Calculated properties

## InGaZnO4 (amorphous, low density, 5.53 g/cm³), In atom (neighbours O at 2.08, 2.09, 2.17, 2.18 and 2.23 Å; nearest metal Ga at 2.96 Å; 4.73 Å from the defect) at an O vacancy with one H 3.2 Å away (charge 0; as H on metal; the missing O was bonded to 3 In and 1 Ga; the metals nearest to the vacant site are In at 1.9 Å, Zn at 2.1 Å, In at 2.3 Å, Ga at 3.0 Å and Ga at 3.5 Å)
r2SCAN results
remark: not checked against measurements; a learned potential made the glass; this method's Ga and In couplings were 30 to 70% too small in two measured radicals; the isotropic part lacks core polarization; this form is never the stable one in HSE06
a_iso(¹¹⁵In): 136 MHz
¹¹⁵In hyperfine interaction along the principal axis of weakest coupling: 133 MHz
¹¹⁵In hyperfine interaction along the principal axis of second-strongest coupling: 134 MHz
largest-magnitude eigenvalue of the In-115 hyperfine matrix: 140 MHz

## amorphous SiO2 with 4.1 OH per nm², band of the antisymmetric Si-O stretch of OH bonded to Si (mixed with the bend of OH bonded to Si; one mode per cell) at the reacting site after the step O-H* + SiMe3Cl → O-SiMe3* + HCl, 1.5 nm² cell
rev-vdW-DF2 results
remark: such values missed their lab check in r2SCAN+rVV10; one small patch, and a learned potential made the glass; the product may have lower forms
harmonic vibrational frequency: 1018 cm^-1

## gaseous Rh(NO), name: nitrosylrhodium
binary-encounter-Bethe (BEB) theory on G0W0 levels//ωB97X-D3(BJ) results
remark: not checked against measurements
total electron-impact ionization cross section at 8 eV: 0.00686 Å²
total electron-impact ionization cross section at 10 eV: 0.891 Å²
total electron-impact ionization cross section at 12 eV: 2.03 Å²
total electron-impact ionization cross section at 15 eV: 3.50 Å²
total electron-impact ionization cross section at 20 eV: 5.58 Å²
total electron-impact ionization cross section at 30 eV: 8.37 Å²

## wurtzite ZnO (space group P63mc), Os on Zn's site, in its lowest form at each charge
HSE06 results
remark: not checked against measurements
relaxation volume (charge state +2, electron reservoir at the VBM): 11.5 Å^3
defect relaxation volume in charge state +2 at EF = E_CBM: 16.6 Å^3
slope of defect formation energy vs. (001) biaxial tensile strain, charge state +2, Fermi level at VBM: -172 meV/%
∂E_form/∂ε for [100] uniaxial loading with free lateral relaxation, tensile strain positive, charge +2, Fermi energy at the VBM: -48 meV/%

## C vacancy with added 2 H near the interface of SiO2 on the polar faces of 4H-SiC, in the 4H-SiC, 3.8 Å away from interface 1 with SiO2, Si face (0001)
r2SCAN results
remark: one site in one model; not checked against measurements
binding energy (positive if bound) relative to 2 free H atoms (Fermi level at mid-gap of 4H-SiC): 5.10 eV
binding energy (positive if bound) relative to 2 free H atoms (Fermi level at the CBM of 4H-SiC): 4.39 eV

## indium zinc oxide (amorphous, 5 In per 1 Zn), In atom (with a share of the trapped electrons; neighbours O at 2.11, 2.17, 2.17 and 2.62 Å; nearest metal In at 2.78 Å; 3.29 Å from the defect) at interstitial H (charge -1; as a hydroxyl; nearest metals In at 2.7 Å, In at 2.7 Å, In at 2.9 Å, In at 3.3 Å and In at 3.3 Å)
r2SCAN results
remark: such values missed their lab check, which had only other elements; a learned potential made the glass; metals trap two of the electrons, and in HSE06 such forms are almost never as stable as charge +1; includes a lasting rearrangement of the glass
quadrupole coupling constant C_Q of ¹¹⁵In: -364 MHz
EFG tensor asymmetry: 0.10

## tetragonal rutile SnO2, substitutional cobalt on the tin site, charge 0, spin 1/2, about D2h symmetry, nucleus: O with 1 Co at 1.92 Å and 2 Sn at 2.11 Å, 1.92 Å from the atom with the most spin, mean of 2 alike
r2SCAN on HSE06 geometries results
CQ(¹⁷O): 6.73 MHz
site spin magnetisation (Voronoi-cell integration): 0.052 electrons

## H interstitial in amorphous In-Sn-O (In:Sn = 5:1), q = -1, H attached to an O that binds In at 2.29 Å, 2.31 Å and 2.40 Å, with the second-nearest O 1.52 Å from H
r2SCAN results
remark: a learned potential made the glass; this method's wavenumbers just missed their lab check
calculated harmonic O-H stretch frequency: 2715 cm^-1
interatomic distance of the O–H bond: 1.012 Å
net Bader charge of H: 0.61 e

## the reaction CH3CH2I* → CH2CH2I* + H* on Rh(111) precovered with 3.0 CH2CHCH2 per nm², 1.01 nm² cell
r2SCAN+rVV10//rev-vdW-DF2 results
remark: not checked against measurements; the layer rearranges into a higher form than its reference, and a lower one may exist; an adsorbed state may be short-lived; the slab's lower magnetic state isn't used
ΔE of reaction with adsorbates at infinite separation: 0.17 eV

## substitutional P on an Mo site at the coincidence interface between tetragonal MoSi2(110) and O-terminated α-quartz SiO2(0001), area per solute 1.59 nm², supercell with 9:7 surface cells, rotation angle 19°, in-plane strains in SiO2 of 4.4% and 4%
RPBE results
remark: not checked against measurements; an idealized interface, with no sites tried inside the SiO2; the partner has distorted
impurity segregation energy at the most favourable site with respect to a substitutional lattice site in bulk MoSi2 (negative = exothermic): -6.05 eV

## ordered Hf0.5Zr0.5O2 (space group Pc, No. 7), substitutional strontium on the hafnium site adjacent to substitutional lanthanum on the zirconium site, polar orthorhombic phase, alternating Hf/Zr (001) layers, charge state -1
r2SCAN results
remark: such values missed their lab check, which had only other elements
Zr 3d binding energy shift relative to defect-free bulk in the initial-state approximation (single atom 3.4 Å from the defect centre): -0.35 eV

## oxygen vacancy near the interface between a HfO2/SiO2 stack and Si0.75Ge0.25(001) strained to the silicon lattice, 0.3 Å into the Si0.75Ge0.25 from interface 1, the upper (001) face of Si0.75Ge0.25 against SiO2, total charge 0, reaction: Si-Si + H2S → Si-SH + H-Si
HSE06 results
remark: one path at one site in one model; an end point may not be fully relaxed; more than one step, with one saddle converged; not checked against measurements
forward barrier height: 2.01 eV